Computed values

vdW-DF-C09 run on chalcopyrite-type ZnSnSb2, [100] axis strained uniaxially by +3% finished: volume per atom = 32 Å³/atom